Calculated properties

Compound & Space group & Case & Method & Remark & Result \\
\hline
o-HfO$_{2}$ & Pca2$_{1}$ & defect pair of substitutional fluorine on the oxygen site and substitutional scandium on the hafnium site, charge -1, spin 1/2, on the O site with 3 Hf at a mean 2.10 Å, about C1 symmetry, nucleus: Hf with 7 O at 2.04 to 2.26 Å, 5.93 Å from the atom with the most spin & PBEsol on HSE06 geometries & this charge is never the stable one; the electron may be partly the host's own & ∫(ρ↑ − ρ↓) dV over the atom's Voronoi cell 0.005 electrons \\
4H-SiC & P6$_{3}$mc & substitutional sulfur on the silicon site, 4H polytype, charge -1, spin 1/2, on the quasi-cubic site of Si, about Cs symmetry, nucleus: Si with 4 C at 1.88 to 1.89 Å, 1.88 Å from the atom with the most spin, mean of 2 alike & PBEsol on HSE06 geometries & - & ∫(ρ↑ − ρ↓) dV over the atom's Voronoi cell 0.018 electrons \\
diamond cubic Si & - & defect pair of a substitutional germanium impurity and copper in an interstitial position, charge 0, spin 1/2, about C2v symmetry, nucleus: Si with 4 Si at 2.35 to 2.36 Å, 4.8 Å from the atom with the most spin, mean of 2 alike & hybrid DFT (HSE06) & probably depends on the cell's size & ∫(ρ↑ − ρ↓) dV over the atom's Voronoi cell 0.023 electrons; l = 0 projected spin population in the atom's PAW sphere 0.006 electrons; atomic p spin population ρ$_{p}$ (PAW sphere) 0.006 electrons \\
cubic Y2O3 & Ia-3 & Si on Y's site, charge 0, spin 1/2, on the Y site with 6 O at a mean 2.28 Å, about C1 symmetry, nucleus: O with 4 Y at 2.21 to 2.30 Å, 4.17 Å from the atom with the most spin & r²SCAN on HSE06 geometries & this charge is never the stable one & ∫(ρ↑ − ρ↓) dV over the atom's Voronoi cell 0.057 electrons \\